MgLaCu(10-10) surface (space group No. 189), d$_{slab}$ = 19.8 Å
functional: EV93
density of states within about 0.2 eV of the Fermi level: 1.040 states/eV per atom

Ta$_{5}$Mo$_{4}$ (space group No. 139)
functional: DFT (PBEsol)
density of states within about 0.2 eV of the Fermi level: 0.696 states/eV per atom

RhCoP (space group No. 129)
functional: r2SCAN+rVV10
density of states within about 0.2 eV of the Fermi level: 0.730 states/eV per atom

LiRuO$_{3}$(001) surface (space group No. 62), d$_{slab}$ = 10.0 Å
functional: DFT (r2SCAN)
density of states within about 0.2 eV of the Fermi level: 0.468 states/eV per atom

Ag2Al (space group Cm), (010) surface, 8.7 Å film
functional: mBEEF
remark: doubtful
density of states within about 0.2 eV of the Fermi level: 0.304 states/eV per atom

Cr$_{3}$Si$_{4}$(110) surface (space group No. 139), d$_{slab}$ = 10.7 Å
functional: r2SCAN+rVV10
density of states within about 0.2 eV of the Fermi level: 0.465 states/eV per atom

ZrTiPdIn (space group P4mm)
functional: r2SCAN+SOC
density of states within about 0.2 eV of the Fermi level: 0.975 states/eV per atom
mean Fermi velocity: 2.742 10⁵ m/s

Sc$_{4}$FeCo$_{3}$(100) surface (space group No. 139), d$_{slab}$ = 6.5 Å
functional: hybrid DFT (HSE06)
density of states within about 0.2 eV of the Fermi level: 0.457 states/eV per atom
largest spin moment on one atom: 2.773 μB

V$_{4}$C$_{2}$PS(11-20) surface (space group No. 187), d$_{slab}$ = 7.6 Å
functional: DFT (PBEsol)
density of states within about 0.2 eV of the Fermi level: 0.780 states/eV per atom

ScHf$_{4}$Rh$_{5}$(110) surface (space group No. 123), d$_{slab}$ = 9.2 Å
functional: HISS
density of states within about 0.2 eV of the Fermi level: 0.369 states/eV per atom

LaRhNiGa$_{2}$(100) surface (space group No. 129), d$_{slab}$ = 8.5 Å
functional: hybrid DFT (HSE06)
density of states within about 0.2 eV of the Fermi level: 0.539 states/eV per atom

Ta$_{10}$W(100) surface (space group No. 12), d$_{slab}$ = 5.8 Å
functional: hybrid DFT (HSE06)
density of states within about 0.2 eV of the Fermi level: 0.665 states/eV per atom

TaNbC$_{2}$(100) surface (space group No. 129), d$_{slab}$ = 9.4 Å
functional: DFT (PBEsol)
density of states within about 0.2 eV of the Fermi level: 0.407 states/eV per atom

ScHf$_{2}$Zr$_{3}$N$_{6}$(010) surface (space group No. 12), d$_{slab}$ = 4.8 Å
functional: hybrid DFT (HSE06)
density of states within about 0.2 eV of the Fermi level: 0.412 states/eV per atom

PtIn$_{2}$ (space group No. 140)
functional: AM05
density of states within about 0.2 eV of the Fermi level: 0.388 states/eV per atom

HfTa3WC5 (space group I4mm), (110) surface, 6.7 Å film
functional: DFT (PBEsol)
density of states within about 0.2 eV of the Fermi level: 0.356 states/eV per atom

RuZn$_{2}$Si(10-10) surface (space group No. 194), d$_{slab}$ = 6.9 Å
functional: hybrid DFT (HSE06)
remark: doubtful
density of states within about 0.2 eV of the Fermi level: 0.300 states/eV per atom

YSc$_{2}$Pd$_{4}$Zn (space group No. 166)
functional: HISS
density of states within about 0.2 eV of the Fermi level: 0.543 states/eV per atom

VRuNiGa (space group I-4m2), (100) surface, 3.8 Å film
functional: DFT (LDA)
density of states within about 0.2 eV of the Fermi level: 0.774 states/eV per atom

HgSn$_{3}$SbAs(010) surface (space group No. 11), d$_{slab}$ = 8.2 Å
functional: r2SCAN+D3(BJ)-ATM
density of states within about 0.2 eV of the Fermi level: 0.320 states/eV per atom

Rh$_{5}$In$_{6}$(001) surface (space group No. 71), d$_{slab}$ = 13.6 Å
functional: DFT (r2SCAN)
density of states within about 0.2 eV of the Fermi level: 0.410 states/eV per atom

FeAl5 (space group Pmma), (001) surface, 13.9 Å film
functional: OFR2
density of states within about 0.2 eV of the Fermi level: 0.511 states/eV per atom

WRh3 (space group P63/mmc), (10-10) surface, 14.1 Å film
functional: TM
density of states within about 0.2 eV of the Fermi level: 0.846 states/eV per atom

Pd$_{8}$In, (110) thin film, thickness ≈ 12 Å, indexed as {100} in the underlying cubic cell
functional: optB88-vdW
density of states within about 0.2 eV of the Fermi level: 1.242 states/eV per atom